First-principles data

Formula	Symmetry	Case	Method	Remark	Result
MgCN2	R-3m	-1.5% biaxial strain in the (11-20) plane, other dimensions held	DFT (LDA)	-	harmonic average of the effective mass of holes over crystal directions 1.130 mₑ; E(ε) − E(0) 5.377 meV per atom; mean in-plane stress (negative in compression) -5.692 GPa
OsCsF₆	#166	-	DFT-HSE06	doubtful	harmonic average of the effective mass of holes over crystal directions 7.941 mₑ
MnCs₂Br₄	#139	-	HISS	not the ground state	harmonic average of the effective mass of holes over crystal directions 0.541 mₑ; G_H 7.36 GPa; Young's modulus E in the Hill approximation 19.22 GPa; C11 31.43 GPa; C12 8.03 GPa; C13 9.91 GPa
AlCsSe₃	#9	-	DFT-r2SCAN	-	harmonic average of the effective mass of holes over crystal directions 1.530 mₑ